Computed values

We ran r2SCAN+rVV10//rev-vdW-DF2 on the reaction Ru(Me-amd)* → Ru(CH3NC(CH3)NCH2)* + H* on Ru(10-11) (Me-amd: N,N'-dimethylacetamidinate) (remark: the same calculation in rev-vdW-DF2 missed its lab check) and found that its activation barrier from the adsorbed reactant is 0.66 eV.